Simulation summary

ordered Pt5TlAs0.5P0.5 (Pmmm), neutral Pt interstitial, 28-atom simulation cell, with respect to the elemental phases by GGA-PBEsol → formation enthalpy 2.64 eV
HfSnS4 (Imma) by PET-OMat-S (machine-learned potential) (remark: without LO-TO splitting) → highest Γ-point phonon frequency 324 cm-1